Computed values

amorphous InGaZnO$_{4}$, In atom (with a share of the trapped electrons; neighbours O at 2.14, 2.25, 2.26, 2.29 and 2.46 Å; nearest metal Zn at 2.69 Å; 1.94 Å from the defect) at an O vacancy (charge 0; the missing O was bonded to 1 In and 3 Zn; nearest metals Zn at 1.6 Å, Zn at 1.8 Å, In at 1.9 Å, Zn at 2.5 Å and Ga at 3.3 Å); LAK on r2SCAN geometries (remark: such values missed their lab check, which had only other elements; a learned potential made the glass); nuclear quadrupole interaction constant C_Q(¹¹⁵In) -231 MHz; EFG tensor asymmetry 0.59